Simulation summary

DFT (PBE) predicts that a thin (110)-oriented layer of TiN (about 8 Å thick) has a WF of 3.04 eV.
DFT (r2SCAN) predicts that the (110) surface of CsCl-type TlI in Pm-3m (5.9 Å film) has a surface energy per unit area of 0.12 J/m2.